Calculated properties

Cr5RbSe8 in C2/m
functional: r²SCAN
electron mass (at 21° from [101]): 0.80 m_e
electron mass (along b): 1.6 m_e
electron mass (at 19° from [10−1]): 7.1 m_e